First-principles data

[PET-OMAD-S (machine-learned potential)] tetragonal P2Se (I41/amd): minimum optical phonon frequency ω_min at the Γ point (imaginary modes negative) = -39.51 1/cm
[PBE+D3(BJ)] orthorhombic In2GaSb2As (Imm2): minimum optical phonon frequency ω_min at the Γ point (imaginary modes negative) = 35.49 1/cm